DFT results

monoclinic Au3F8(100) in P2_1/c, top layer F, then F, F and Au, from the bulk band edges; r²SCAN+rVV10; CBM depth below vacuum 7.10 eV
WxPt1−xSe2 (x = 0.75) in P6_3/mmc, random substitutional alloy; r²SCAN+rVV10 (remark: The cell didn't keep the structure that is given, since its atoms lie 0.35 Å (rms) from their sites, so its values are those of a distorted form); enthalpy of mixing 32.5 meV per atom; regular-solution coefficient of the mixing energy 0.520 eV per shared site; total spin moment per atom 0.00 μB/atom; density 8.76 g/cc; (V − V_Vegard)/V_Vegard 4.7 %